Calculated properties

Within r²SCAN+rVV10, Mg5CBi2 (space group #12) is found to have a D_calc of 5.39 g/cm3, a signed distance to the hull of all other phases (positive above) of 48 meV atom⁻¹, a crystal binding energy relative to isolated atoms of 2.88 eV per atom and a total DOS at the Fermi energy of 0.02 per eV per atom.
Within r²SCAN+U, NiGeWO6 (space group #102) is found to have a D_calc of 7.38 g/cm3 and a signed distance to the hull of all other phases (positive above) of 54 meV atom⁻¹.
CuBa2Te3 (space group #63) was studied in r2SCAN meta-GGA, where its D_calc equals 5.33 g/cm3, its signed distance to the hull of all other phases (positive above) equals 41 meV atom⁻¹, its crystal binding energy relative to isolated atoms equals 3.87 eV per atom and its total DOS at the Fermi energy equals 0.17 per eV per atom.
Within r2SCAN meta-GGA, Ta7Si (space group #12) is found to have a D_calc of 15.34 g/cm3, a signed distance to the hull of all other phases (positive above) of 53 meV atom⁻¹, a crystal binding energy relative to isolated atoms of 7.74 eV per atom and a total DOS at the Fermi energy of 0.79 per eV per atom.
Within r2SCAN meta-GGA, PdRu3 (space group #166) is found to have a D_calc of 12.29 g/cm3, a signed distance to the hull of all other phases (positive above) of 10 meV atom⁻¹, a crystal binding energy relative to isolated atoms of 5.74 eV per atom and a total DOS at the Fermi energy of 0.91 per eV per atom.
Within r2SCAN meta-GGA, VCeO4 (space group #12) is found to have a D_calc of 4.64 g/cm3, a signed distance to the hull of all other phases (positive above) of 160 meV atom⁻¹ and a crystal binding energy relative to isolated atoms of 6.43 eV per atom. In experiments on VCeO4 (I41/amd), the density is 4730 kg/m³ (295 K).
PdNi3Sb3 (space group #166) was studied in r2SCAN meta-GGA, where its D_calc equals 9.01 g/cm3, its signed distance to the hull of all other phases (positive above) equals 21 meV atom⁻¹, its crystal binding energy relative to isolated atoms equals 3.93 eV per atom and its total DOS at the Fermi energy equals 0.52 per eV per atom.
Ge7S12F4 (space group #81) was studied in r²SCAN+rVV10, where its D_calc equals 3.26 g/cm3 and its crystal binding energy relative to isolated atoms equals 3.86 eV per atom.